Sr6YGa(BO3)6 (R-3); DFT (r2SCAN); density: 4.40 g/cm^3; decomposition energy (negative if stable): -16 meV atom⁻¹; cohesive energy (E_coh): 6.36 eV/atom
Cu3 K3 P2 (R-3m, #166); the study of doping limits (r²SCAN+rVV10, against HSE06's band edges); EC − EF at the n-type doping limit: -0.11 eV
Pt2 Sc1 Si1(131) slab (Cmcm, #63); DFT (r2SCAN); surface energy: 1.69 J/m2
Ag1 Ga1 Hg2 Se4 (I-42m, #121); DFT (r2SCAN); magnetic moment per atom: 0.00 μB/atom
RaCa6O(PO4)4 (R-3m); DFT (r2SCAN); shear modulus μ: 51.9 GPa; Young's modulus: 132 GPa
ordered Hg0.4Cd0.4Zn0.2Se (I-4m2, #119); HSEsol; magnetic moment per atom: 0.00 μB/atom
ordered MgTe0.75Se0.25 (P-43m, #215); r²SCAN+rVV10; volume per atom: 31.4 Å³/atom
wurtzite gallium phosphide; r²SCAN+rVV10; magnetic moment per atom: 0.00 μB/atom
SrCa(CO3)2 (Pmc21); r²SCAN+rVV10; computed VBM–CBM gap: 5.45 eV
V1 W1 Zr1 (Imma, #74); DFT (r2SCAN); density: 10.33 g/cm^3; decomposition energy (negative if stable): 11 meV atom⁻¹; cohesive energy (E_coh): 6.18 eV/atom; total DOS at the Fermi energy: 1.17 per eV per atom
CrB-type YGe; DFT (r2SCAN); volume per atom: 22.7 Å³/atom
Hf6N5 (C2/m); DFT (PBEsol); bulk modulus K: 250 GPa
C3 Sc1 Ta2(010) slab (Immm, #71); DFT (r2SCAN) (remark: on (010), with the saddle 0.37 eV below the gas); ΔE‡_diss from H2O(g) (r²SCAN): 0.00 eV
Ca5 O15 Ta4(10-16) slab (P-3c1, #165); DFT (r2SCAN); surface energy: 1.06 J/m2
Ca5 In2 Sb6(010) slab (Pbam, #55), against: water; r²SCAN+rVV10; ionization potential (semilocal DFT): 3.05 eV; CBM depth below vacuum (semi-local functional): 2.73 eV
N2 Sm1 Th1(10-17) slab (R-3m, #166); DFT (r2SCAN); WF: 2.36 eV